{"compound": "clean germanium (100) surface with p(2×2) dimer buckling", "system": "band of the antisymmetric C-H stretch of CH2 bonded to C and N (the lower in wavenumber of 2 such; one mode per cell) at the reacting site after the step Hf(NEtMe)4 → Hf(NEtMe)3* + NEtMe*, 1.3 nm² supercell", "method": "rev-vdW-DF2", "remark": "not checked against measurements; the product may have lower forms", "IR intensity per cell with the field normal to the surface [km/mol]": 33}